Simulation summary

Formula; Symmetry; System; Method; Remark; Result
In-Ga-Zn oxide (amorphous, 2:1:1 metal atomic ratio); -; "O atom (bonded to 2 In and 1 Ga; 3.79 Å from the defect) at an O vacancy holding one H (charge -1; as H on metal; the missing O was bonded to 1 Ga and 2 Zn; nearest metals Zn at 1.6 Å, Ga at 1.6 Å, Zn at 2.2 Å, Zn at 2.6 Å and In at 3.3 Å)"; HSE06 on r2SCAN geometries; "such values missed their lab check; a learned potential made the glass; the structure isn't a minimum in HSE06; it may ionize in a larger cell; metals trap two of the electrons, and in HSE06 such forms are almost never as stable as charge +1"; ¹⁷O quadrupolar coupling constant C_Q 5.24 MHz
gas-phase reaction e + SnH3F → SnH3 + F⁺ + 2e; -; -; CCSD(T)//ωB97X-D3(BJ); not checked against measurements; minimum energy thermochemically required for the reaction at 0 K 22.37 eV
amorphous Si3N4 with 4.3 NH2 and 4.3 NH per nm²; -; "reaction Mo(CO)6 → MoC6O6(NH2)* (in which the surface's Si-N bond parts, with what it took from the surface in brackets) at a full inhibitor layer of CF3COOH (bound by CF3COOH + NH2* → C2O2F3* + NH3; 3.4 per nm²), less one molecule per cell,, 1.16 nm² cell"; ωB97M-V//r2SCAN+rVV10; "not checked against measurements; its edge-sharing tetrahedra may be unusually reactive; one patch of a glass that a learned potential made; the slab has a lower form"; "E_TS − E(separated reactants) 1.61 eV; energy barrier with respect to the adsorbed state 2.33 eV; TS energy on the inhibited surface relative to that on the uninhibited surface, each at its best site 0.45 eV; adsorbed-product state energy with respect to the isolated reactants -0.14 eV"
the fcc Ir(001) / 6.8 F atoms per nm² / fcc Ir(001) junction; -; listed from the bottom up, close-packed rows parallel; GGA-PBEsol; "the same calculation in r2SCAN missed its lab check; an idealized interface; the parted faces rebuild; a lower structure may exist"; work of separation along the weakest cleavage plane 3.53 J/m2
isolated slab with 8 metal-atom layers built from bulk ferroelectric Pca21 ZrO2 in the (110) orientation; -; polar axis along c, clean surfaces; r2SCAN+rVV10; not checked against measurements; "bulk-normalized polar displacement at the slab center (component along the bulk polarization) 96 %; magnitude of the in-plane cation off-centering relative to the anions at the slab center 0.278 Å; magnitude of the out-of-plane cation–anion polar displacement at the film center 0.000 Å"
Al2O3 on (0001)-oriented Al0.25Ga0.75N; -; "O atom (bonded to 3 Al at 1.75 to 1.89 Å; 5.3 Å from the defect's centre; 3.4 Å into the amorphous Al2O3 from the interface at the Ga face (0001) of Al0.25Ga0.75N) at an O vacancy (charge +1; spin moment 1 μB; 4.8 Å into the amorphous Al2O3 from the interface at the Ga face (0001) of Al0.25Ga0.75N) in a stack"; HSE; "one small model of the interface; the glass has partly ordered; atoms move off their sites"; ground-state intrinsic atomic orbital (IAO) charge on the oxygen atom -0.89 e
interstitial F in amorphous In-Ga oxide (In:Ga = 2:1); -; at a site where it rests at charge -1 as a fluoride ion, with F bonded to In at 2.13 Å, In at 2.25 Å, In at 2.45 Å, Fermi level at the conduction band minimum, against ½F2; HSE06 (relaxed in HSE06); "a learned potential made the glass; not checked against measurements; one site in one model"; defect formation energy, q = -1 -2.89 eV
boron atom replacing sulfur in a free-standing 1T-HfS2 monolayer; -; -; HSE; such sites, shapes and spins missed their lab check; "minimum B–S distance for defect charge -1 1.97 Å; Bader (QTAIM) charge of the B atom, q = -1 -0.86 e; total spin magnetization for charge state -2 1 Bohr magnetons; minimum B–Hf distance for defect charge -2 2.21 Å; Bader (QTAIM) charge of the B atom, q = -2 -1.34 e"
electron-impact ion-pair formation from gas-phase SnCl3(NCO) giving SnCl2(NCO)⁺ and Cl⁻; -; -; B2GP-PLYP-D3(BJ)//ωB97X-D3(BJ); not checked against measurements; minimum energy thermochemically required for the reaction at 0 K 8.64 eV
bare GaN(10-10); -; Cl atom (bonded to Ga of the surface) of reacted SiH2Cl2 (split into ClH2Si (on Ga and N) and Cl (on Ga)), coverage 1.01 per nm²; r2SCAN on r2SCAN+rVV10 geometries; other products may be lower; "ground-state partial charge on Cl from Bader analysis -0.63 e; Bader charge of Cl with the core hole (hole charge included) 0.07 e; ΔN_Bader of the adsorbate (core-hole state minus ground state, overestimates charge transfer) 0.26"
reaction RuCp2(g) + 25/3 O3(g) → Ru(s) + 10 CO2(g) + 5 H2O(g); -; -; r2SCAN+rVV10//rev-vdW-DF2; this method missed its lab check, putting depositions too far uphill; "ΔE_rxn (electronic) -67.26 eV; reaction free energy at 200 °C with each gas at 1 bar -70.64 eV; reaction free energy at 300 °C with each gas at 1 bar -71.44 eV; reaction free energy at 400 °C with each gas at 1 bar -72.22 eV"
amorphous SiO2 with 4.1 OH/nm²; -; "reaction [C4H10O2Si]H* + MoCl5 → [C4H10O2Si]MoCl4* + HCl at a full inhibitor layer of butyltrihydroxysilane (bound by Si(nBu)(OH)3 + H* → SiC4H11O2* + H2O; 2.8 per nm²), less one molecule per cell,, in-plane cell area 1.45 nm², pressure of the gas 10 Pa"; transition-state theory on optB88-vdW//r2SCAN+rVV10; "not checked against measurements; an unconfirmed saddle; one patch of a glass that a learned potential made; the slab has a lower form; with estimated vibrations"; "activation energy for reaction out of the adsorbed state from the Arrhenius equation at 400 °C 1.12 eV; decadic logarithm of the rate coefficient in s⁻¹ for reaction out of the adsorbed state at 400 °C 6.2; base-10 logarithm of the reactive sticking coefficient, 400 °C -1.2"
Pd5AgP; P4/mmm; (100) top surface, current in that plane and perpendicular to [010], single crystal with fully diffuse surfaces; r2SCAN + a Boltzmann size-effect model; "not checked against measurements; its bulk resistivity comes from a calculation that missed its lab check"; "resistivity at 295 K for a film thickness of 5 nm 21.2 μΩ cm; resistivity at 295 K for a film thickness of 10 nm 16.5 μΩ cm; resistivity at 295 K for a film thickness of 20 nm 13.7 μΩ cm"
AlN(10-10) surface terminated by one NH2 per top-layer Al and one H per top-layer N; -; reaction N-H* + WF6 → N-WF5* + HF (first ligand exchange), 0.93 nm² simulation cell; r2SCAN+rVV10; other bonds change too; "zero-point correction to E_a from the adsorbed state -0.14 eV; ZPE correction to the apparent activation barrier, measured from the separated reactants -0.07 eV; ZPE shift of the initial-state adsorption energy (before reaction) 0.08 eV; change in zero-point energy from the separated reactants to the separated products -0.06 eV"
restructured amorphous InGaZnO4 surface bearing OH groups following uptake of 5.2 HF per nm²; -; in-plane supercell area: 1.16 nm2; r2SCAN+rVV10; "a rebuilt layer, which a real surface needn't reach; one patch of a glass that a learned potential made"; "mean Bader charge of added F bonded to 1 Ga -0.77 e; mean length of the F-Ga bonds formed by added F with Ga coordination number 1 1.821 Å"
Cl at an interstitial site in amorphous Ga-Zn oxide (Ga:Zn = 1:5 at. ratio); -; site where it sits as a chloride ion in charge state -1, Cl bonded to two Zn atoms at 2.29 and 2.41 Å, E_F at the CBM, relative to ½Cl2; HISS; "a learned potential made the glass; not checked against measurements; one site in one model"; defect formation energy, q = -1 -2.33 eV
gas-phase ligand exchange Ir(hfac)(CO)2 + AlH3 → IrH(CO)2 + AlH2(hfac); -; hfac: hexafluoroacetylacetonate; transition-state theory with Eckart tunneling on PBE0-D3(BJ)//ωB97X-D3(BJ); "not checked against measurements; overstated, as the saddle lies below the reactants; the pair may be trapped as a complex"; "log10(k_∞/cm³ molecule⁻¹ s⁻¹) at 100 °C -10.5; log10(k_∞/cm³ molecule⁻¹ s⁻¹) at 200 °C -11.1; log10(k_∞/cm³ molecule⁻¹ s⁻¹) at 300 °C -11.4; log10(k_∞/cm³ molecule⁻¹ s⁻¹) at 400 °C -11.7"
dissociation of gas-phase WF2Cl3⁺ into WF2Cl2⁺ and Cl; -; -; ωB97M-V//ωB97X-D3(BJ); not checked against measurements; 0 K dissociation energy 2.77 eV
tetragonal perovskite TiBaO3; -; Sb_Ba defect, atoms exchanged with reservoirs of the pure elements; r2SCAN with HSE06 band edges; "the perfect host is probably unstable at 0 K; not checked against measurements"; "formation energy with the Fermi level at midgap 3.94 eV; ground-state defect charge for E_F − E_V = E_g/2 1 e"
HfO2 (Pca2₁) doped with Ti at 18.8% of the cation sublattice; -; cell and ions relaxed to zero stress, single Hf26Ti6O64 SQS cell, single-domain state, 1 along the long axis, 3 along P measured from the fluorite phase; r2SCAN+rVV10; functionals disagree widely; "clamped-ion piezoelectric stress constant e33 0.66 C/m²; internal-relaxation part of the piezoelectric stress coefficient e33 -2.68 C/m²"
MoClBr3⁺ → Br⁺ + MoClBr2 in the gas phase; -; -; ωB97M-V//ωB97X-D3(BJ); not checked against measurements; 0 K dissociation energy 5.65 eV
H_i at the Si3N4/GaN interface for both polarities of GaN; -; 0.2 Å into the amorphous Si3N4 from interface 2, the N face, (000-1), of GaN against Si3N4, bonded to 1 N at charge +1, bonded to 1 N at charge -1; HSE; "one site in one model; the H stays a proton, with its electrons on the stack's own atoms; its depth differs with its charge; this method missed its lab check; includes rebonding"; ΔQ between the relaxed geometries of charge states +1 and -1 10.8 amu^½ Å
Mo(CO)* on Si-terminated Mo5Si3(110); -; -; rev-vdW-DF2; -; "Bader net charge Q_ads -0.53 e; Δφ on adsorption at 1.01 nm² per adsorbate -0.06 eV; highest harmonic vibrational frequency of the adsorbate 1265 cm-1"
cubic Y2O3; Ia-3; (H_i–N_O) defect complex, charge state 0; r²SCAN; -; "Y Bader charge (one atom, 4.7 Å from the defect center) 2.21 e; Y Bader charge (one atom, 4.8 Å from the defect center) 2.19 e; Y Bader charge (one atom, 5.5 Å from the defect center) 2.21 e"
wurtzite AlN with Be on 4.17% of the cation sites and Hf on 4.17% of the cation sites; -; stress-free, one quasi-random Al44Be2Hf2N48 cell, single domain; r2SCAN+rVV10; not checked against measurements; "elastic stiffness C11 388 GPa; elastic stiffness C12 140 GPa; elastic stiffness C13 114 GPa; elastic stiffness C33 354 GPa; elastic stiffness C44 117 GPa"
gas-phase reaction Co(iPr-amd)3 → Co(iPr-amd)2 + iPr-amd; -; iPr-amd: N,N'-diisopropylacetamidinato; r2SCAN-D4//PBE0-D3(BJ); "not checked against measurements; the functionals disagree widely"; BDE at 298 K 186.2 kJ mol⁻¹
gas-phase dissociative electron attachment e⁻ + ZnCpMe → ZnMe + Cp⁻; -; -; B2GP-PLYP-D3(BJ)//ωB97X-D3(BJ); not checked against measurements; minimum energy thermochemically required for the reaction at 0 K 1.26 eV
an isolated pair of neutral Ti and Y atoms; -; lowest electronic state found, head-on collision, by centre-of-mass energy; scalar-relativistic Hartree-Fock; not checked against measurements; classical turning point at 3000 eV 0.3917 Å
wz-GaN:Zn,Zr with 16.7% Zn and 16.7% Zr as percentages of all cation sites; -; fully relaxed Ga32Zn8Zr8N48 supercell, one special quasi-random structure; r²SCAN; not checked against measurements; kt² 7.2 %
interstitial F in amorphous In-Ga-Zn oxide (In:Ga:Zn = 3:1:1); -; mean over sites, Fermi level at the conduction band minimum, against ½F2; HSE; "a learned potential made the glass; not checked against measurements"; defect formation energy, q = -1 -2.84 eV
ZrHfO4; Pc; C_O defect, polar orthorhombic phase, Hf and Zr in alternate (001) planes, charge +1, spin 1/2, on the O site with 2 Hf and 2 Zr at a mean 2.19 Å, about C1 symmetry, nucleus: O with 2 Hf at 2.13 to 2.23 Å and 2 Zr at 2.15 to 2.24 Å, 2.79 Å from the atom with the most spin; HSE; this charge is never the stable one; "oxygen-17 hyperfine interaction tensor eigenvalue closest to zero -5.17 MHz; oxygen-17 hyperfine interaction tensor eigenvalue with the middle absolute value -5.25 MHz; principal component of A(¹⁷O) with the largest absolute value -13.9 MHz; core contribution to the ¹⁷O Fermi contact term 2.06 MHz"
dissociation of CH3C(CH)(CH3)N* into CH3C(CH)CH3* and N* on Si-terminated hexagonal MoSi2(10-11); -; -; rev-vdW-DF2; this method missed its lab check; forward barrier E_a,fwd, referenced to the adsorbed reactant 0.90 eV